DFT results

At the r²SCAN level, the selenium-vacancy pair (Se_As–Va_Ga) in gallium monoarsenide (GaAs) (charge -2, atom: Se with 3 Ga at 2.48 Å, part of the defect) shows a QTAIM atomic charge of Se in the ground state of -0.67 e.
According to r²SCAN, the aluminum-hydrogen pair (Al_Zn–H_i) in zinc monoselenide (ZnSe) (in the q = 0 charge state) has a mean Bader charge per atom for 3 Se atoms lying 2.5 Å from the defect center of -1.02 e, a mean Bader charge per atom for 3 Zn atoms lying 2.9 Å from the defect center of 0.83 e, a mean Bader charge per atom for 3 Se atoms lying 3.5 Å from the defect center of -0.79 e, a net Bader charge of one selenium atom located 3.6 Å from the centre of the defect of -0.92 e and a mean Bader charge per atom for 6 Zn atoms lying 4.3 Å from the defect center of 0.80 e.